{"compound": "Rb2Mn3Te4", "space_group": "Ibam, No. 72", "system": "transition: Néel", "method": "HSE06 fit to orders, Monte Carlo", "Néel temperature by the fit to orders in HSE06 [K]": 151}
{"compound": "Na2MnO3", "space_group": "C2/m, No. 12", "system": "transition: Néel", "method": "HSE06 fit to orders, Monte Carlo", "Néel temperature by the fit to orders in HSE06 [K]": 32}